Simulation summary

## Ga on Si's site near the interface of SiO2 on Si(001) (model 3), 1.6 Å into the amorphous SiO2 from interface 2, at a site bonded to 4 O
TASK results
remark: one site in one model; shallow levels aren't counted
equilibrium charge state for any Fermi level position in the Si gap: -1 e

## O vacancy with added 2 H near the interface of HfO2/SiO2 on Si(001), 0.1 Å into amorphous SiO2 from interface 1, the upper Si(001) face against SiO2
HISS results
remark: one site in one model; shallow levels aren't counted
equilibrium charge state for any Fermi level position in the Si gap: 0.00 e

## O vacancy with added Cl near the Al2O3/Si(001) interface, 0.2 Å into amorphous Al2O3 from interface 1, the upper Si(001) face against Al2O3
r2SCAN meta-GGA results
remark: one site in one model; shallow levels aren't counted
equilibrium charge state for any Fermi level position in the Si gap: 1 e

## N_2O≡As in place of N_2O≡Si• near the interface of Si4O5N2 on Si(001), 4.1 Å into the a-Si4O5N2 from interface 1
HSE06 hybrid DFT results
remark: one site in one model; shallow levels aren't counted
equilibrium charge state for any Fermi level position in the Si gap: 0.00 e